At the TASK on r2SCAN geometries level, β-Ga₂O₃ (C2/m) with substitutional Sc_Ga at a concentration of 3.2×10²¹ cm⁻³ (8.33% of Ga sites) (charge-neutral periodic doping, site bonded to 6 oxygen atoms, cell fixed to the undoped r2SCAN lattice, no spin-orbit interaction) (remark: not checked against measurements) shows a ratio of free-carrier concentration in the host bands to dopant concentration of 0.00.
At the r2SCAN meta-GGA level, SiGe (F-43m) with C on 6.25% of the Ge sites (1.5×10²¹ cm⁻³) (ordered alloy, periodic array of neutral dopants, at the undoped r2SCAN lattice, no spin-orbit coupling) (remark: not checked against measurements) shows a ratio of free-carrier concentration in the host bands to dopant concentration of 0.00.
At the r2SCAN meta-GGA level, β-Ga₂O₃ (space group C2/m) doped with 6.3×10²⁰ cm⁻³ In substituting for 1.67% of the Ga (charge-neutral periodic doping, site bonded to 6 oxygen atoms, cell fixed to the undoped r2SCAN lattice, no spin-orbit interaction) (remark: not checked against measurements) shows a ratio of free-carrier concentration in the host bands to dopant concentration of 0.00.
At the r2SCAN meta-GGA level, InGaZnO4 (R3m) with Y on 6.25% of the Ga sites (7.7×10²⁰ cm⁻³) (crystal with Ga and Zn in separate layers, periodic array of neutral dopants, at the undoped r2SCAN lattice, no spin-orbit coupling) (remark: not checked against measurements) shows a ratio of free-carrier concentration in the host bands to dopant concentration of 0.00.
At the LAK on r2SCAN geometries level, InAs (F-43m) at 6.25% Ga occupancy of the In site (1.1×10²¹ Ga atoms per cm³) (neutral dopants in a periodic supercell, lattice constants fixed at the undoped r2SCAN+rVV10 values, without SOC) (remark: not checked against measurements) shows a ratio of free-carrier concentration in the host bands to dopant concentration of 0.00.
At the r2SCAN meta-GGA level, InGaZnO4 (R3m) with Tl on 11.1% of the Ga sites (1.4×10²¹ cm⁻³) (crystal with Ga and Zn in separate layers, periodic array of neutral dopants, at the undoped r2SCAN lattice, no spin-orbit coupling) (remark: not checked against measurements) shows a ratio of free-carrier concentration in the host bands to dopant concentration of 0.00.
According to r2SCAN meta-GGA, ZnO:Ge (P63mc, [Ge] = 2.6×10²¹ cm⁻³, 6.25% of Zn sites) (neutral dopants in a periodic supercell, undoped r2SCAN lattice parameters, without SOC) (remark: not checked against measurements; one dopant per cell can't show mixed charge states) has a ratio of free-carrier concentration in the host bands to dopant concentration of 0.00.
According to LAK on r2SCAN geometries, In2O3 (Ia-3) with Lu on 3.12% of the In sites (9.5×10²⁰ cm⁻³) (periodic array of neutral dopants, site beside 6 O, at the undoped r2SCAN lattice, site symmetry 2, no spin-orbit coupling) (remark: not checked against measurements; another form is close in energy, and other methods may prefer it) has a ratio of free-carrier concentration in the host bands to dopant concentration of 0.00.
At the LAK on r2SCAN geometries level, InAs (F-43m) with Al on 6.25% of the In sites (1.1×10²¹ cm⁻³) (periodic array of neutral dopants, at the undoped r2SCAN+rVV10 lattice, no spin-orbit coupling) (remark: not checked against measurements) shows a ratio of free-carrier concentration in the host bands to dopant concentration of 0.00.
According to LAK on r2SCAN geometries, SnO₂ (P42/mnm) doped on the Sn site at an atomic ratio Zr/(Zr+Sn) of 6.25% (1.7×10²¹ cm⁻³) (neutral dopants in a periodic supercell, undoped r2SCAN lattice parameters, without SOC) (remark: not checked against measurements) has a ratio of free-carrier concentration in the host bands to dopant concentration of 0.00.
At the TASK on r2SCAN geometries level, SiGe (F-43m) with N on 6.25% of the Si sites (1.5×10²¹ cm⁻³) (ordered alloy, periodic array of neutral dopants, at the undoped r2SCAN lattice, no spin-orbit coupling) (remark: not checked against measurements; one dopant per cell can't show mixed charge states) shows a ratio of free-carrier concentration in the host bands to dopant concentration of 0.00.
At the r2SCAN meta-GGA level, β-Ga₂O₃ (space group C2/m) doped with 6.3×10²⁰ cm⁻³ Sc substituting for 1.67% of the Ga (charge-neutral periodic doping, site bonded to 6 oxygen atoms, cell fixed to the undoped r2SCAN lattice, no spin-orbit interaction) (remark: not checked against measurements) shows a ratio of free-carrier concentration in the host bands to dopant concentration of 0.00.
At the HSE06 on r2SCAN geometries level, SnO₂ (P42/mnm) doped on the Sn site at an atomic ratio Ti/(Ti + Sn) = 3.12% (8.6×10²⁰ cm⁻³) (neutral dopants in a periodic supercell, undoped r2SCAN lattice parameters, without SOC) (remark: not checked against measurements) shows a ratio of free-carrier concentration in the host bands to dopant concentration of 0.00, a theoretical band gap E_g of the undoped host of 2.827 eV and a theoretical minimum filled-to-empty band gap E_gap of the doped material across the Brillouin-zone sampling points of 2.900 eV.
At the r2SCAN meta-GGA level, In2O3 (Ia-3) with Sb on 6.25% of the In sites (1.9×10²¹ cm⁻³) (periodic array of neutral dopants, site beside 6 O, at the undoped r2SCAN lattice, no spin-orbit coupling) (remark: not checked against measurements; one dopant per cell can't show mixed charge states) shows a ratio of free-carrier concentration in the host bands to dopant concentration of 0.00.
At the TASK on r2SCAN geometries level, R3m InGaZnO₄ with 25% of the In atoms replaced by Tl (3.1×10²¹ cm⁻³) (Ga and Zn on separate crystal planes, periodically arranged neutral dopants, cell fixed to the undoped r2SCAN one, spin-orbit interaction omitted) (remark: not checked against measurements) shows a ratio of free-carrier concentration in the host bands to dopant concentration of 0.00.
According to r2SCAN meta-GGA, InGaZnO₄ (R3m) with [Mg_Zn] = 7.7×10²⁰ cm⁻³ (6.25% of all Zn sites) (Ga and Zn on separate crystal planes, periodically arranged neutral dopants, cell fixed to the undoped r2SCAN one, spin-orbit interaction omitted) (remark: not checked against measurements) has a ratio of free-carrier concentration in the host bands to dopant concentration of 0.00.
At the HSE06 on r2SCAN geometries level, 4H-SiC (P63mc) with a substitutional Al concentration of 3.0×10²¹/cm³ (6.25% of C lattice sites) (neutral impurity under periodic boundary conditions, hexagonal-layer site surrounded by 4 Si, site-symmetry group 3m, cell held at the undoped r2SCAN lattice, without spin-orbit coupling) (remark: not checked against measurements; another form is close in energy, and other methods may prefer it; one dopant per cell can't show mixed charge states) shows a ratio of free-carrier concentration in the host bands to dopant concentration of 0.00.
According to TASK on r2SCAN geometries, 4H-SiC (P63mc) at a substitutional Te doping level of 7.6×10²⁰/cm³ (1.56% of Si lattice sites) (neutral impurity under periodic boundary conditions, hexagonal-layer site surrounded by 4 C, site-symmetry group 3m, cell held at the undoped r2SCAN lattice, without spin-orbit coupling) (remark: not checked against measurements; another form is close in energy, and other methods may prefer it; one dopant per cell can't show mixed charge states) has a ratio of free-carrier concentration in the host bands to dopant concentration of 0.00.
According to TASK on r2SCAN geometries, InGaZnO4 (R3m) with Se on 6.25% of the O sites (3.1×10²¹ cm⁻³) (crystal with Ga and Zn in separate layers, periodic array of neutral dopants, site beside 1 Ga and 3 Zn, at the undoped r2SCAN lattice, site symmetry 3m, no spin-orbit coupling) (remark: not checked against measurements; another form is close in energy, and other methods may prefer it) has a ratio of free-carrier concentration in the host bands to dopant concentration of 0.00.
At the LAK on r2SCAN geometries level, InGaZnO4 (R3m) with Sc on 25% of the In sites (3.1×10²¹ cm⁻³) (crystal with Ga and Zn in separate layers, periodic array of neutral dopants, at the undoped r2SCAN lattice, no spin-orbit coupling) (remark: not checked against measurements) shows a ratio of free-carrier concentration in the host bands to dopant concentration of 0.00.
According to TASK on r2SCAN geometries, Sn-doped SiGe (F-43m, 7.3×10²⁰ cm⁻³, 3.12% of Ge sites substituted) (ordered alloy supercell, periodic charge-neutral doping, pristine r2SCAN lattice constants, SOC not included) (remark: not checked against measurements) has a ratio of free-carrier concentration in the host bands to dopant concentration of 0.00.
According to TASK on r2SCAN geometries, R3m InGaZnO₄ with 25% of the Ga atoms replaced by Lu (3.1×10²¹ cm⁻³) (Ga and Zn on separate crystal planes, periodically arranged neutral dopants, cell fixed to the undoped r2SCAN one, spin-orbit interaction omitted) (remark: not checked against measurements) has a ratio of free-carrier concentration in the host bands to dopant concentration of 0.00.
According to HSE06 on r2SCAN geometries, R3m InGaZnO₄ with 11.1% of the In atoms replaced by Al (1.4×10²¹ cm⁻³) (Ga and Zn on separate crystal planes, periodically arranged neutral dopants, cell fixed to the undoped r2SCAN one, spin-orbit interaction omitted) (remark: not checked against measurements) has a ratio of free-carrier concentration in the host bands to dopant concentration of 0.00, a theoretical band gap E_g of the undoped host of 2.995 eV and a theoretical minimum filled-to-empty band gap E_gap of the doped material across the Brillouin-zone sampling points of 2.989 eV.
According to LAK on r2SCAN geometries, 4H-SiC (P63mc) at a substitutional Ge doping level of 7.6×10²⁰/cm³ (1.56% of C lattice sites) (charge-neutral periodic doping, quasicubic site bonded to 4 silicon atoms, cell fixed to the undoped r2SCAN lattice, dopant site symmetry 3m, no spin-orbit interaction) (remark: not checked against measurements; another form is close in energy, and other methods may prefer it) has a ratio of free-carrier concentration in the host bands to dopant concentration of 0.00.